We ran RPBE//rev-vdW-DF2 on CH3(ads) on Ru(10-15) (lateral cell area: 1.35 nm²) (remark: at best metastable in rev-vdW-DF2) and found that its mean adsorption energy per adsorbate at 11.8 per nm² (negative values mean binding) is -1.08 eV.